Computed values

HSE06 (relaxed in HSE06) predicts that a water interstitial (H2O or 2 OH) in amorphous In-Ga-Zn oxide of atomic ratio In:Ga:Zn = 3:2:1 (at a site beside a void where it rests at charge 0 as two hydroxyls, with O bonded to In at 2.11 Å, In at 2.14 Å, and O bonded to Zn at 1.99 Å, In at 2.06 Å) (remark: a learned potential made the glass; not checked against measurements, and a related check on crystals missed; one site in one model) has an energy as two hydroxyls less that as the whole molecule of -0.33 eV.

HSE06 gives one added water molecule (whole or as two hydroxyls) in amorphous In-Ga oxide (In:Ga = 2:1) (at a site beside a void where it rests at charge 0 as two hydroxyls, with O bonded to Ga at 2.00 Å, In at 2.18 Å, In at 2.24 Å, and O bonded to In at 2.27 Å, In at 2.27 Å, In at 2.39 Å) (remark: a learned potential made the glass; not checked against measurements, and a related check on crystals missed; one site in one model) an energy as two hydroxyls less that as the whole molecule of -1.07 eV.

DD-PBE0 gives a water interstitial (H2O or 2 OH) in amorphous In-Ga-Zn oxide of atomic ratio In:Ga:Zn = 5:1:3 (at a site beside a void where it rests at charge 0 as two hydroxyls, with O bonded to In at 2.09 Å, In at 2.21 Å, and O bonded to Zn at 2.06 Å, In at 2.16 Å, In at 2.45 Å) (remark: a learned potential made the glass; not checked against measurements, and a related check on crystals missed; one site in one model; includes a lasting rearrangement of the glass) an energy as two hydroxyls less that as the whole molecule of -1.12 eV.

HISS predicts that one added water molecule (whole or as two hydroxyls) in amorphous In-Zn oxide (In:Zn = 1:2) (at a site beside a void where it rests at charge 0 as two hydroxyls, with O bonded to Zn at 1.96 Å, Zn at 1.99 Å, In at 2.21 Å, and O bonded to Zn at 1.95 Å, Zn at 2.11 Å) (remark: a learned potential made the glass; not checked against measurements, and a related check on crystals missed; one site in one model) has an energy as two hydroxyls less that as the whole molecule of -0.18 eV.

HSE06 (relaxed in HSE06) predicts that a single water molecule incorporated molecularly or as two hydroxyl groups in melt-quenched amorphous InGaZnO4 (3 K/ps) (at a site beside a void where it rests at charge 0 as two hydroxyls, with O bonded to In at 2.18 Å, In at 2.31 Å, Zn at 2.38 Å, and O bonded to Zn at 2.05 Å, In at 2.12 Å, In at 2.38 Å) (remark: a learned potential made the glass; not checked against measurements, and a related check on crystals missed; one site in one model) has an energy as two hydroxyls less that as the whole molecule of -0.19 eV.

HSE06 predicts that a water interstitial (H2O or 2 OH) in amorphous In-Ga-Zn oxide of atomic ratio In:Ga:Zn = 3:1:1 (at a site beside a void where it rests at charge 0 as two hydroxyls, with O bonded to In at 2.15 Å, In at 2.19 Å, In at 2.23 Å, and O bonded to Ga at 2.14 Å, In at 2.25 Å, In at 2.32 Å) (remark: a learned potential made the glass; not checked against measurements, and a related check on crystals missed; one site in one model) has an energy as two hydroxyls less that as the whole molecule of -0.75 eV.

HSE06 predicts that a water interstitial (H2O or 2 OH) in amorphous In-Ga-Zn oxide of atomic ratio In:Ga:Zn = 2:1:3 (at a site beside a void where it rests at charge 0 as two hydroxyls, with O bonded to Zn at 2.08 Å, In at 2.20 Å, In at 2.30 Å, and O bonded to Zn at 2.00 Å, Zn at 2.01 Å, Zn at 2.31 Å) (remark: a learned potential made the glass; not checked against measurements, and a related check on crystals missed; one site in one model; includes a lasting rearrangement of the glass) has an energy as two hydroxyls less that as the whole molecule of -0.47 eV.

DD-PBE0 predicts that a water interstitial (H2O or 2 OH) in amorphous In-Ga-Zn oxide of atomic ratio In:Ga:Zn = 10:1:1 (at a site beside a void where it rests at charge 0 as two hydroxyls, with O bonded to In at 2.24 Å, In at 2.24 Å, In at 2.25 Å, and O bonded to Zn at 1.95 Å, In at 2.15 Å) (remark: a learned potential made the glass; not checked against measurements, and a related check on crystals missed; one site in one model) has an energy as two hydroxyls less that as the whole molecule of -0.33 eV.

HISS predicts that one added water molecule (whole or as two hydroxyls) in amorphous In-Ga-Zn oxide (In:Ga:Zn = 1:3:2) (at a site beside a void where it rests at charge 0 as two hydroxyls, with O bonded to Ga at 1.89 Å, Zn at 2.00 Å, Zn at 2.28 Å, and O bonded to Ga at 1.94 Å, Zn at 1.99 Å) (remark: a learned potential made the glass; not checked against measurements, and a related check on crystals missed; one site in one model) has an energy as two hydroxyls less that as the whole molecule of -0.97 eV.

HSE06 predicts that one added water molecule (whole or as two hydroxyls) in amorphous Ga-Zn oxide (Ga:Zn = 2:1) (at a site beside a void where it rests at charge 0 as two hydroxyls, with O bonded to Zn at 2.03 Å, Zn at 2.10 Å, Zn at 2.11 Å, and O bonded to Ga at 1.88 Å, Zn at 2.09 Å) (remark: a learned potential made the glass; not checked against measurements, and a related check on crystals missed; one site in one model) has an energy as two hydroxyls less that as the whole molecule of -0.26 eV.

HSE06 (relaxed in HSE06) predicts that a water interstitial (H2O or 2 OH) in amorphous In-Ga-Zn oxide of atomic ratio In:Ga:Zn = 1:1:2 (at a site beside a void where it rests at charge 0 as two hydroxyls, with O bonded to Ga at 1.89 Å, Zn at 2.05 Å, and O bonded to Ga at 1.91 Å, In at 2.11 Å) (remark: a learned potential made the glass; not checked against measurements, and a related check on crystals missed; one site in one model; includes a lasting rearrangement of the glass) has an energy as two hydroxyls less that as the whole molecule of -0.25 eV.

HSE06 gives a water interstitial (H2O or 2 OH) in amorphous In-Ga-Zn oxide of atomic ratio In:Ga:Zn = 2:1:1 (at a site beside a void where it rests at charge 0 as two hydroxyls, with O bonded to Zn at 2.06 Å, In at 2.11 Å, and O bonded to Ga at 1.85 Å, Zn at 2.04 Å) (remark: a learned potential made the glass; not checked against measurements, and a related check on crystals missed; one site in one model) an energy as two hydroxyls less that as the whole molecule of -0.41 eV.